Task: estimate the HSE06 result for the (010) face of Cu$_{5}$Pd$_{6}$Ge (space group Cmmm) (film 12.6 angstroms in thickness).
Answer: density of states within about 0.2 eV of the Fermi energy 0.211 states/eV per atom

Task: estimate the PBEsol result for the (110) face of PtRhMnMg (space group F-43m) (film 4.3 angstroms in thickness).
Answer: density of states within about 0.2 eV of the Fermi energy 0.779 states/eV per atom, spin polarization P close to the Fermi level 44.67 % and maximum spin magnetic moment on a single atom 3.616 Bohr magnetons

Q: What does r2SCAN+rVV10 give for the (100) face of NiNbSi (space group P4/nmm) (film 3.5 angstroms in thickness)?
A: The surface energy σ is 2.94 J m⁻².

Task: estimate the rev-vdW-DF2 result for Sb$_{2}$Se$_{2}$Te (space group R3m).
Answer: calculated widest band gap in the vicinity of the Fermi level 0.489 eV and calculated energy of the lowest unoccupied state relative to the highest occupied state 0.489 eV

Task: estimate the HSE06 result for the (10-10) face of Pd$_{2}$IrTe$_{6}$ (space group P-31m) (film 12.3 angstroms in thickness).
Answer: calculated VBM–CBM gap 0.00 eV

Task: estimate the PBEsol result for Zr2Pd3NiAl2 (space group P3m1) (remark: without LO-TO splitting).
Answer: highest optical phonon frequency at Γ 332 cm⁻¹

Task: estimate the r2SCAN+D3(BJ) result for $\mathrm{Ge_{B}}$ in AlLi$_{2}$BS$_{4}$ (space group I-4) (substituted fraction x = 1/8).
Answer: substitution energy 1.62 eV

Q: What does r2SCAN+D3(BJ) give for neutral $\mathrm{V_{Pd}}$ (12-fold site) in Pd$_{5}$LaCaAs$_{2}$ (space group P4/mmm) (36-site supercell, all Δμ = 0 relative to the elemental phases)?
A: The E$_{form}$ is 0.72 eV.